vdW-DF2 gives trigonal V₂MoO₆ (#162) (fixed Ta₂MoO₆ cell) a spin polarization near EF of 99.78 % and a max. atomic spin moment ms of 1.446 μB.

MGGAC gives Pt4NiHg (P4/mmm) (remark: doubtful) a spin polarization near EF of -29.20 %.

BEEF-vdW gives tetragonal Cu₆Fe₂ZrS₈ (#115) (remark: not the ground state) a spin polarization near EF of 30.97 % and a max. atomic spin moment ms of 2.799 μB.

r²SCAN gives cubic InCr₄NiSe₈ (#216) (uniaxial strain ∥ [001]: +1.5%) a spin polarization near EF of -60.96 %, a max. atomic spin moment ms of 3.075 μB and a uniaxial stress (tension positive) of 0.494 GPa.

r²SCAN predicts that hexagonal Y₂Co₆Al₃B (#187) (uniaxial strain ∥ [0001]: -1%) (remark: doubtful) has a spin polarization near EF of -41.46 %, a strain-induced change in total energy of 0.806 meV per atom and a uniaxial stress (tension positive) of -1.850 GPa.

GGA-PBEsol gives Ca6VSO7 (F-43m) a spin polarization near EF of 98.86 % and a max. atomic spin moment ms of 0.854 μB.

DFT-LDA predicts that orthorhombic IrTl₂PO₈ (#65) (remark: doubtful: the smearing may have much effect on the result) has a spin polarization near EF of 4.30 % and a max. atomic spin moment ms of 0.318 μB.

GGA-PBEsol gives rhombohedral ZrTaV₂O₆ (#146) a spin polarization near EF of 50.82 % and a max. atomic spin moment ms of 1.742 μB.

r²SCAN gives hexagonal Sr₃MnN₃ (#176) (biaxial ε∥ = -0.5%, (0001) plane) (remark: doubtful) a spin polarization near EF of 64.40 %.

rVV10 predicts that trigonal W₂ReTe₄Se₂ (#156) (remark: doubtful) has a spin polarization near EF of 2.98 % and a max. atomic spin moment ms of 0.107 μB.

SCAN gives CaNiO2 (P4/mmm) (at 12 GPa) (remark: doubtful) a spin polarization near EF of -25.38 %.

MVS gives Pd3Co2In2 (C2/m) (-3% biaxial strain in the (100) plane) a spin polarization near EF of -55.28 % and a max. atomic spin moment ms of 1.869 μB.

GGA-PBEsol predicts that rhombohedral Fe₄CoAl₂ (#166) (under an applied pressure of 2 GPa) has a spin polarization near EF of 20.12 %, a max. atomic spin moment ms of 2.032 μB, a magnetocrystalline anisotropy energy (MAE, easy axis positive) of 0.090 meV per atom, a K_MCA (> 0 for an easy axis) of 1.295 MJ/m³ and a local orbital moment on the most magnetic species of 0.041 μB.

MS2 predicts that hexagonal MnSiN₂ (#194) (fixed MnCN₂ cell) (remark: doubtful) has a spin polarization near EF of -14.30 %.

GGA-PBEsol gives trigonal TiVCrN₃ (#156) a spin polarization near EF of 6.83 %.

r2SCAN+rVV10 predicts that rhombohedral Fe₃Ni₄ (#146) has a spin polarization near EF of -66.64 % and a max. atomic spin moment ms of 3.021 μB.

DFT-LDA predicts that Mn2CoS2O4 (Cm) (remark: doubtful) has a spin polarization near EF of 67.77 %.

DFT-LDA predicts that tetragonal MnRu₅Si₄ (#123) (remark: not the ground state; doubtful) has a spin polarization near EF of 47.44 %.

rev-vdW-DF2 predicts that trigonal V₂Sn₃S₆Se₄ (#156) (uniaxial strain ∥ [112̄0]: +2%) has a spin polarization near EF of 68.26 %, a max. atomic spin moment ms of 1.216 μB, a strain-induced change in total energy of 2.317 meV per atom and a uniaxial stress (tension positive) of 1.641 GPa.

rMS-RPBEl predicts that tetragonal Sc₃RhCo₂ (#139) (I4/mmm atomic arrangement with 67% mixed pairs) has a spin polarization near EF of 22.74 % and a max. atomic spin moment ms of 0.886 μB.

GGA-PBEsol gives cubic Fe₇InN₂ (#225) (biaxial ε∥ = -0.75%, (001) plane) a spin polarization near EF of -20.55 % and a max. atomic spin moment ms of 3.012 μB.

r²SCAN predicts that orthorhombic NbCo₆Ti₅ (#65) (under an applied pressure of 4 GPa) has a spin polarization near EF of 66.62 % and a max. atomic spin moment ms of 1.416 μB.

GGA-PBEsol gives trigonal Ti₂WPt₃ (#156) (under an applied pressure of 12 GPa) a spin polarization near EF of -0.61 % and a max. atomic spin moment ms of 0.162 μB.

GGA-PBEsol gives tetragonal Pd₂Co₃Pt₂Ni (#119) (biaxial ε∥ = -1.5%, (100) plane) a spin polarization near EF of -63.87 %, a max. atomic spin moment ms of 1.902 μB, a strain-induced change in total energy of 5.693 meV per atom and an average in-plane stress (σxx + σyy)/2 (tensile > 0) of -4.928 GPa.